{"formula": "NaCa2AgBr6", "sg": "R3", "case": "Lu substituting for Ca (site 1 of 2), 1 in 6", "xc": "GAM", "remark": "doubtful: the moment doesn't fit the electron count, so bands are partly filled on this k-mesh", "total spin magnetic moment of the cell [Bohr magnetons]": 0.778, "maximum local spin moment [Bohr magnetons]": 0.226}
{"formula": "Zn₈S₅SeTe₂", "sg": "P3m1", "case": "neutral Zn vacancy (VZn) (site 3 of 8), 48-atom simulation cell", "xc": "r2SCAN", "remark": "doubtful", "total spin magnetic moment of the cell [Bohr magnetons]": 0.497, "maximum local spin moment [Bohr magnetons]": 0.043}
{"formula": "Ti₂WSiC₄", "sg": "P3m1", "case": "Cr on the W site (CrW), site fraction 1/4", "xc": "HSE06", "total spin magnetic moment of the cell [Bohr magnetons]": 2.009, "maximum local spin moment [Bohr magnetons]": 2.213}
{"formula": "m-NbLaO₄", "case": "Re on the Nb site (ReNb), site fraction 1/4", "xc": "r2SCAN+D3(BJ)", "total spin magnetic moment of the cell [Bohr magnetons]": 2}
{"formula": "Mg₂AsN₃", "sg": "Cmc2₁", "case": "S on the N site (SN) (next to 1 As), site fraction 1/24", "xc": "r2SCAN", "remark": "doubtful: the cell isn't fully relaxed", "total spin magnetic moment of the cell [Bohr magnetons]": 1, "maximum local spin moment [Bohr magnetons]": 0.202}
{"formula": "ZnCdSSe", "sg": "P4̄m2", "case": "Cu on the Zn site (CuZn) (next to 4 S), site fraction 1/8", "xc": "OFR2", "total spin magnetic moment of the cell [Bohr magnetons]": 0.989, "maximum local spin moment [Bohr magnetons]": 0.347}
{"formula": "NbCoTe2", "sg": "P3m1", "case": "neutral Nb vacancy, 36-atom cell", "xc": "rVV10", "remark": "doubtful: the moment doesn't fit the electron count, so bands are partly filled on this k-mesh", "total spin magnetic moment of the cell [Bohr magnetons]": 2.245, "maximum local spin moment [Bohr magnetons]": 0.822}
{"formula": "orthorhombic MgGeN₂", "sg": "Pna2₁", "case": "Ni on the Ge site (NiGe), site fraction 1/8", "xc": "r2SCAN", "total spin magnetic moment of the cell [Bohr magnetons]": 4, "maximum local spin moment [Bohr magnetons]": 1.868}
{"formula": "α-V₂Zn₃O₈", "case": "P on the Zn site (P_Zn) (site 1 of 2), site fraction 1/6", "xc": "optB88-vdW+U+SOC", "total spin magnetic moment of the cell [Bohr magnetons]": 3, "maximum local spin moment [Bohr magnetons]": 1.471, "largest single-atom μ_orb (magnitude) [Bohr magnetons]": 0.037}
{"formula": "CoAg₂ScF₇", "sg": "Imma", "case": "Ti on the Sc site (TiSc), site fraction 1/4", "xc": "PBEsol", "remark": "not the ground state; doubtful: the moment doesn't fit the electron count, so bands are partly filled on this k-mesh", "total spin magnetic moment of the cell [Bohr magnetons]": 11.26, "maximum local spin moment [Bohr magnetons]": 2.516}
{"formula": "K₂H₆PbO₆", "sg": "R3̄", "case": "In on the Pb site (InPb), site fraction 1/4", "xc": "r2SCAN", "total spin magnetic moment of the cell [Bohr magnetons]": 1, "maximum local spin moment [Bohr magnetons]": 0.064}
{"formula": "Al₂MgO₄ spinel", "case": "Mo on the Mg site (MoMg), site fraction 1/8", "xc": "LDA", "remark": "doubtful: the run may have ended in a false, metastable or unconverged electronic or spin state", "total spin magnetic moment of the cell [Bohr magnetons]": 0.000, "maximum local spin moment [Bohr magnetons]": 0.000}
{"formula": "TaPt2Se6", "sg": "P-3m1", "case": "V substituting for Ta, 1 in 4", "xc": "HSE03", "remark": "doubtful: differences from other cells or methods may come from unequal k-meshes, smearings or other settings", "total spin magnetic moment of the cell [Bohr magnetons]": 2.178}
{"formula": "MnPbMg₂O₆", "sg": "R3", "case": "In on the Mg site (InMg) (site 1 of 2), site fraction 1/8", "xc": "MS-PBEl", "remark": "doubtful: the moment doesn't fit the electron count, so bands are partly filled on this k-mesh", "total spin magnetic moment of the cell [Bohr magnetons]": 11.19, "maximum local spin moment [Bohr magnetons]": 2.713}
{"formula": "double perovskite TaAlSr₂O₆", "sg": "Fm3̄m", "case": "Mo on the Al site (MoAl), site fraction 1/4", "xc": "r2SCAN", "total spin magnetic moment of the cell [Bohr magnetons]": 3, "maximum local spin moment [Bohr magnetons]": 2.178}
{"formula": "graţianite (Bi₂MnS₄)", "case": "neutral Bi vacancy (VBi) (7-fold site), 28-atom simulation cell", "xc": "r2SCAN", "remark": "not the ground state", "total spin magnetic moment of the cell [Bohr magnetons]": 17, "maximum local spin moment [Bohr magnetons]": 4.427}